Simulation summary

1. CsTaB₂O₆ (No. 31), point defect V_O, site 2a at 0 0.04 0.38: r²SCAN with HSE06 band edges (remark: further charges may be stable) number of unpaired electrons in the +2 charge state 0.00, number of unpaired electrons in the +1 charge state 1
2. CdZn₄S₅ (No. 156), point defect V_Zn, site 1b at 1/3 2/3 0.1: r²SCAN with HSE06 band edges (remark: further charges may be stable) number of unpaired electrons in the +2 charge state 0.00, number of unpaired electrons in the -1 charge state 1, number of unpaired electrons in the -2 charge state 0.00
3. luzonite-type Ga₃AlAs₄, point defect As_Ga: r²SCAN with HSE06 band edges (remark: further charges may be stable) number of unpaired electrons in the +2 charge state 0.00, number of unpaired electrons in the +1 charge state 1, number of unpaired electrons in the 0 charge state 0.00
4. Cd₂ZnTe₃ (No. 9), point defect Te_Cd, site 4a at 0.0 0.25 0.5: r²SCAN+rVV10 with HSE06 band edges number of unpaired electrons in the +2 charge state 0.00, number of unpaired electrons in the +1 charge state 1, number of unpaired electrons in the 0 charge state 0.00, number of unpaired electrons in the -1 charge state 1, number of unpaired electrons in the -2 charge state 0.00